Simulation summary

compound & system & functional & remark & C_Q(¹¹⁵In) [MHz] \\
\hline
amorphous InGaZnO$_{4}$ with a low mass density of 5.24 g cm⁻³ & In atom (bonded to 6 O; 2.71 Å from the defect) at interstitial H (charge +1; as a hydroxyl; nearest metals Zn at 2.4 Å, Zn at 2.4 Å, In at 2.7 Å, In at 2.7 Å and In at 2.7 Å) & HSE06 on r2SCAN geometries & such values missed their lab check, which had only other elements; a learned potential made the glass & -116 \\